Simulation summary

| Formula | System | Functional | Remark | Isotropic ¹³C hyperfine coupling constant [MHz] | Dipolar ¹³C hyperfine coupling constant T (A∥ = a_iso + 2T) [MHz] |
|---|---|---|---|---|---|
| 3C-carborundum | Cr_Si, 3C polytype, charge 0, spin 1, about Td symmetry, nucleus: C with 3 Si at 1.88 Å and 1 Cr at 1.95 Å, 1.95 Å from the atom with the most spin, mean of 4 alike | r2SCAN on HSE06 geometries | in a test radical the isotropic part was over 25% off the all-electron value | -18.3 | -0.88 |
| cubic diamond (carbon) | Al_C–C_i pair, charge 0, spin 1/2, about C1 symmetry, nucleus: C with 4 C at 1.42 to 1.57 Å and 1 Al at 2.24 Å, 2.2 Å from the atom with the most spin | r2SCAN on HSE06 geometries | in a test radical the isotropic part was over 25% off the all-electron value | 59.5 | 4.84 |